sodium copper nickel fluoride (NaCuNiF6) in P-31c | hybrid DFT (HSE06) | calculated minimum direct band gap 2.62 eV
CdMnCr4Se8 in F-43m | hybrid DFT (HSE06) | calculated minimum direct band gap 1.76 eV
Cs2Np3O8(SeO3)2 in P-1 | hybrid DFT (HSE06) | calculated minimum direct band gap 3.41 eV
BaSrInSbO6 in F-43m | DFT (r2SCAN) | calculated minimum direct band gap 1.93 eV | bandgap calculated with spin–orbit coupling (SOC) 1.93 eV
lithium barium iron nitride (LiBa2Fe2N3) in C2/c | hybrid DFT (HSE06) | calculated minimum direct band gap 1.60 eV
C17H15BrOS in P21 | hybrid DFT (HSE06) | calculated minimum direct band gap 3.40 eV | bandgap calculated with spin–orbit coupling (SOC) 3.32 eV
Bi3AsO7 in C2221 | hybrid DFT (HSE06) | calculated minimum direct band gap 3.23 eV | bandgap calculated with spin–orbit coupling (SOC) 2.60 eV | calculated smallest direct gap including spin–orbit coupling (SOC) 2.77 eV
copper cadmium rhodium fluoride (CuCdRhF6) in P42nm | hybrid DFT (HSE06) | calculated minimum direct band gap 1.58 eV | bandgap calculated with spin–orbit coupling (SOC) 1.52 eV
Al2SeO6 in Pnnm | hybrid DFT (HSE06) | calculated minimum direct band gap 4.82 eV | bandgap calculated with spin–orbit coupling (SOC) 4.82 eV
NH4SbF6 in C2/c | hybrid DFT (HSE06) | calculated minimum direct band gap 7.69 eV | bandgap calculated with spin–orbit coupling (SOC) 7.67 eV | calculated smallest direct gap including spin–orbit coupling (SOC) 7.68 eV
C9H13Cl2NO2 in P21 | hybrid DFT (HSE06) | calculated minimum direct band gap 4.70 eV | bandgap calculated with spin–orbit coupling (SOC) 4.70 eV
CsPuGeTe3 in P21/m | r2SCAN+rVV10 | calculated minimum direct band gap 0.53 eV | bandgap calculated with spin–orbit coupling (SOC) 0.36 eV
HgFe2S2 in I4/mmm | hybrid DFT (HSE06) | calculated minimum direct band gap 1.54 eV | bandgap calculated with spin–orbit coupling (SOC) 1.29 eV
Sn3B4O9 in P21/c | hybrid DFT (HSE06) | calculated minimum direct band gap 3.71 eV | bandgap calculated with spin–orbit coupling (SOC) 3.68 eV | calculated smallest direct gap including spin–orbit coupling (SOC) 3.70 eV
sodium tantalum oxide (NaTaO2) in P63/mmc | DFT (r2SCAN) | calculated minimum direct band gap 1.92 eV | bandgap calculated with spin–orbit coupling (SOC) 1.76 eV
C6H14CuN8O10 in P-1 | r2SCAN+rVV10 | calculated minimum direct band gap 1.54 eV
copper gold aluminum telluride (CuAuAl2Te4) in I-4 | hybrid DFT (HSE06) | calculated minimum direct band gap 1.80 eV | bandgap calculated with spin–orbit coupling (SOC) 1.58 eV | calculated smallest direct gap including spin–orbit coupling (SOC) 1.58 eV
cesium cadmium indium chloride (CsCd2InCl6) in Cmcm | r2SCAN+rVV10 | calculated minimum direct band gap 3.04 eV
C20H11NO2 in C2/c | hybrid DFT (HSE06) | calculated minimum direct band gap 2.75 eV | bandgap calculated with spin–orbit coupling (SOC) 2.65 eV
P2-sodium cobalt oxide | hybrid DFT (HSE06) | calculated minimum direct band gap 4.15 eV | bandgap calculated with spin–orbit coupling (SOC) 4.04 eV
LaCrO4Br in C2/m | hybrid DFT (HSE06) | calculated minimum direct band gap 2.00 eV | bandgap calculated with spin–orbit coupling (SOC) 1.82 eV
Ba3GeO5 in I4/mcm | hybrid DFT (HSE06) | calculated minimum direct band gap 4.55 eV | bandgap calculated with spin–orbit coupling (SOC) 4.53 eV
lithium manganese oxide (Li6Mn2O7) in P-1 | hybrid DFT (HSE06) | calculated minimum direct band gap 3.79 eV
copper molybdenum selenide (Cu2MoSe4) in P-42m | r2SCAN+rVV10 | calculated minimum direct band gap 1.22 eV
CsKC4N6 in C2/c | DFT (r2SCAN) | calculated minimum direct band gap 4.81 eV
sodium thallium neptunium fluoride (NaTlNpF6) in P-31c | hybrid DFT (HSE06) | calculated minimum direct band gap 4.16 eV
apatite-type Pb5(PO4)3Br | hybrid DFT (HSE06) | calculated minimum direct band gap 4.70 eV | bandgap calculated with spin–orbit coupling (SOC) 4.00 eV | calculated smallest direct gap including spin–orbit coupling (SOC) 4.17 eV
Ca4As2Se in Fd-3m | r2SCAN+rVV10 | calculated minimum direct band gap 1.36 eV
potassium silver cadmium chloride (K2AgCdCl5) in Cmc21 | hybrid DFT (HSE06) | calculated minimum direct band gap 3.67 eV | bandgap calculated with spin–orbit coupling (SOC) 3.61 eV
iron zirconium fluoride (FeZr3F15) in R-3c | hybrid DFT (HSE06) | calculated minimum direct band gap 5.86 eV
cesium manganese tungsten oxide (Cs2MnW3O12) in R-3m | hybrid DFT (HSE06) | calculated minimum direct band gap 3.03 eV | bandgap calculated with spin–orbit coupling (SOC) 2.77 eV
silver manganese fluoride (AgMnF6) in P-1 | hybrid DFT (HSE06) | calculated minimum direct band gap 2.38 eV